1. (0001)-oriented rhombohedral Li3 Pr1 S3 surface (R-3): r²SCAN (remark: 4f levels left out) IP 5.0 eV
2. (20-1)-oriented monoclinic Ga2 O9 Y4 surface (P21/c): r2SCAN+rVV10 IP 5.5 eV
3. (110)-oriented orthorhombic In1 Li1 O4 Pb1 surface (Imma): r²SCAN IP 6.5 eV
4. (011)-oriented orthorhombic Al1 Cd1 Cu1 Te3 surface (C2221): r²SCAN IP 5.1 eV
5. (110)-oriented orthorhombic Ga1 In1 N2 surface (Pmc21): r²SCAN IP 5.4 eV
6. (0001)-oriented ilmenite-type lithium niobate surface (R-3): r2SCAN+rVV10 IP 7.0 eV
7. Li2ZnGeO4 (Pc), (010) surface: r2SCAN+rVV10 IP 6.5 eV
8. Sr4GeN4 (C2/c), (021) surface: r²SCAN IP 1.9 eV